Computed values

At the HSE level, substitutional N on the O site in tetragonal Cd$_{2}$OSe (I-42d) (remark: further charges may be stable) shows a transition level above valence band (0/-1) of 0.73 eV and a transition level below conduction band (0/-1) of 0.11 eV.
According to HSE, substitutional Mg on the Ga site in luzonite-type InGa$_{3}$N$_{4}$ has a transition level above valence band (0/-1) of 0.14 eV and a transition level below conduction band (0/-1) of 2.00 eV.
At the r²SCAN level, the orthorhombic LaMnSi$_{2}$(1 0 0) surface (Cmcm) (LaMnSi$_{2}$ termination above LaMnSi$_{2}$) shows a surface energy of 1.48 J/m².
According to r²SCAN+rVV10 with HSE06 band edges, the S vacancy in monoclinic PdGeSeS$_{2}$ (C2/m) (site 4i at 0.13 0 0.96) has a zero phonon line (hole capture at charge -1) of 1.29 eV, a relaxation energy (hole capture at charge -1) of 0.24 eV, a mean phonon energy (hole capture at charge -1) of 27 meV, a lower bound on the Huang Rhys factor (hole capture at charge -1) of 8.9, a classical barrier to nonradiative capture (hole capture at charge -1) of 1.19 eV and an emission peak if radiative (hole capture at charge -1) of 1.06 eV.
According to r²SCAN, the orthorhombic CaNiGa$_{4}$(1 0 0) surface (Cmcm) (CaNiGa$_{4}$ termination above CaNiGa$_{4}$) has an outer atoms move out from slab middle (Ca) of 0.15 Å and an outer atoms move out from slab middle (Ni) of -0.07 Å.
According to r²SCAN+rVV10, orthorhombic VTe$_{5}$ (Cmcm) has a layer thickness between outermost nuclei of 4.99 Å, a layer spacing in the crystal of 7.19 Å and a shortest contact between layers of 4.25 Å.
According to r²SCAN with HSE06 band edges, Mg vacancy in Mg2Si (Fm-3m) (in the growth that favours it most) has a formation energy with Fermi level in mid gap of 1.60 eV.
According to r²SCAN with HSE06 band edges, substitutional Li on the Be site in kesterite Cu$_{2}$BeSnSe$_{4}$ (in the growth that favours it most) has a formation energy with Fermi level in mid gap of 0.29 eV.
At the HSE level, the tetragonal BaMn$_{2}$P$_{2}$(1 0 1) surface (I4/mmm) (a half layer of Ba termination above Mn, from the bulk band edges) shows an ionization potential of 2.62 eV.
At the r²SCAN with HSE06 band edges level, substitutional Fe on the Li site in cubic Li$_{3}$AlN$_{2}$ (Ia-3) (in the growth that favours it most) shows a formation energy with Fermi level at valence band top (charge +3) of -1.45 eV, a formation energy with Fermi level at valence band top (charge +2) of -1.70 eV, a formation energy with Fermi level at valence band top (charge +1) of -0.25 eV, a formation energy with Fermi level at valence band top (charge 0) of 2.71 eV and a formation energy with Fermi level at valence band top (charge -1) of 7.10 eV.
According to PBE0, S on O's site next to S on O's site in monoclinic HfO2 (P21/c) (remark: a level of S_O–S_O may be missing) has a transition level above valence band (+4/+2) of 1.90 eV, a transition level above valence band (+2/0) of 2.84 eV and a transition level above valence band (0/-1) of 5.90 eV.
According to r²SCAN, a random mixed crystal of Cu$_{2}$CdSnSe$_{0.417}$S$_{3.583}$ (I-42m) has an energy of formation of -0.52 eV per atom.
According to DD-RSH-CAM, F on Te's site in Mg4TeSe2S (P-4m2) has a transition level above valence band (+1/0) of 2.38 eV, a transition level below conduction band (+1/0) of 1.26 eV, a transition level above valence band (0/-1) of 2.78 eV and a transition level below conduction band (0/-1) of 0.86 eV.
According to r²SCAN, the monoclinic La$_{2}$CuS$_{4}$(0 0 1) surface (P2$_{1}$/c) (S termination above La) has a tensile surface stress averaged over directions of 0.2 N/m.
According to r²SCAN, Sr2SnO4 (P42/ncm) has a nearest neighbours (Sn–O) of 2.04 Å and a nearest neighbours (Sr–O) of 2.41 Å.
According to r²SCAN, a neutral Au vacancy in Mn2Pd7Au3 (Fmmm) (site 4b at 0 0 0.5, Au-rich) has a unrelaxed formation energy of 1.61 eV and a change of net moment of 0.0 μB.
According to r²SCAN, a neutral In vacancy in In6WO12 (R-3) (In-rich) has a unrelaxed formation energy of 10.48 eV and a change of net moment of 1 μB.
According to HSE, substitutional Sc on the Zr site paired with an interstitial F atom in baddeleyite (ZrO$_{2}$) (remark: Sc_Zr–F_i(0) can rearrange into a lower defect; the host may rearrange around Sc_Zr–F_i(0); Sc_Zr–F_i can rearrange into a lower defect) has a transition level above valence band (0/-2) of 1.48 eV and a transition level below conduction band (0/-2) of 3.73 eV.
According to r²SCAN with HSE06 band edges, substitutional P on the S site in orthorhombic Ga$_{2}$S$_{3}$ (Imm2) (site 4d at 0 0.33 0.24, in the growth that favours it most) (remark: further charges may be stable) has a formation energy with Fermi level in mid gap of 0.58 eV.
According to DD-RSH-CAM, substitutional F on the O site in orthorhombic SrO$_{3}$ (Aea2) (site 8b at 0.12 0.14 0.62) (remark: further charges may be stable) has a transition level above valence band (0/-1) of 3.11 eV and a transition level below conduction band (0/-1) of 4.20 eV.
At the r²SCAN with HSE06 band edges level, substitutional S on the O site in monoclinic Ag$_{2}$CO$_{3}$ (P2$_{1}$/m) (site 2e at 0.97 0.25 0.96, in equilibrium with the phases into which the crystal would decompose) shows a formation energy with Fermi level in mid gap of 3.99 eV.
According to r²SCAN, the (001) surface of Ho2NiSn6 (Cmmm) (ending in half a plane of Ho2Sn2 over NiSn4) has a surface energy of 1.11 J/m².
At the HSE level, Sb diffusing interstitially in ZnTe (+1 charge state) (remark: this method missed its lab check) shows a migration barrier (in all three dimensions) of 0.67 eV.
At the r²SCAN+rVV10 level, the orthorhombic HgCdS$_{2}$(1 0 0) surface (Pmn2$_{1}$) (HgCdS$_{2}$ termination above HgCdS$_{2}$) shows an outer atoms move out from slab middle (Hg) of -0.20 Å, an outer atoms move out from slab middle (Cd) of -0.59 Å and an outer atoms move out from slab middle (S) of 0.10 Å.